Computed values

| Crystal | Symmetry | Theory | Result |
|---|---|---|---|
| AsP$_{2}$RbZn$_{4}$ | No. 123 | HSE06 with spin-orbit coupling | HSE06+SOC band gap indirectness (E$_{dir}$ − E$_{g}$) 0.00 eV; valley splitting Δ$_{v}$ of the valence band edge at the HSE06 level 0.000 meV |
| tetragonal zircon BiO$_{4}$V | - | HSE06 with spin-orbit coupling | HSE06+SOC band gap indirectness (E$_{dir}$ − E$_{g}$) 0.00 eV |